Si(100)-(2×1):H with one H on each dimer atom, etch step Br2(g) → Br (on its neighbour Si) + Br (on the site's own Si), with the surface's Si-Si parted (the first reaction of Br2 near the Si-Si back bond of (*Si)2(*SiH)SiH), 1.18 nm² cell
functional: ωB97M-V//r²SCAN+rVV10
remark: not checked against measurements
reactant adsorption energy before reaction (negative means binding): -0.21 eV
reaction energy relative to the separated reactants: -2.76 eV